Computed values

| crystal | symmetry | method | remark | result |
|---|---|---|---|---|
| marcasite RuP2 | - | r²SCAN + spin-orbit coupling | The undoped crystal's own electrons and holes change the coefficient by 10 μV/K or more up to 10¹⁸ per cm³ at 600 K and up to 10¹⁹ at 900 K, and the second set's often at heavier doping and lower temperature too. Those values hang on the gap, and on giving electrons and holes the same relaxation time. r2SCAN usually makes a gap too narrow. HSE06 gives these bands a gap of 1.05 eV | thermopower S (undoped, a direction, 300 K) 80 uV/K; thermopower S (undoped, a direction, 600 K) 7 uV/K; thermopower S (undoped, a direction, 900 K) -61 uV/K; thermopower S (undoped, b direction, 300 K) 833 uV/K; thermopower S (undoped, b direction, 600 K) 466 uV/K; thermopower S (undoped, b direction, 900 K) 328 uV/K |
| CaAg4F6 | P1 | r²SCAN + spin-orbit coupling | The undoped crystal's own electrons and holes change the coefficient by 10 μV/K or more up to 10¹⁸ per cm³ at 600 K and up to 10¹⁹ at 900 K, and the second set's often at heavier doping and lower temperature too. Those values, of which some even have their sign reversed, hang on the gap, and on giving electrons and holes the same relaxation time. r2SCAN usually makes a gap too narrow. HSE06 gives these bands a gap of 2.35 eV; The holes are so heavy that they may hop rather than move in bands, which the calculation assumes | intrinsic S at 600 K -814 uV/K; intrinsic S at 900 K -562 uV/K |
| ordered Hg0.5Zn0.5Se | Cm | r²SCAN + spin-orbit coupling | The undoped crystal's own electrons and holes change the coefficient by 10 μV/K or more up to 10¹⁸ per cm³ at 600 K and up to 10¹⁹ at 900 K, and the second set's often at heavier doping and lower temperature too. Those values, of which some even have their sign reversed, hang on the gap, and on giving electrons and holes the same relaxation time. r2SCAN usually makes a gap too narrow. HSE06 gives these bands a gap of 0.84 eV | intrinsic S at room temperature -435 uV/K; intrinsic S at 600 K -231 uV/K; intrinsic S at 900 K -159 uV/K |
| Ca2GaGeP | P2_1/m | HSE06 + spin-orbit coupling | - | intrinsic S at room temperature 198 uV/K; intrinsic S at 600 K 107 uV/K; intrinsic S at 900 K 79 uV/K |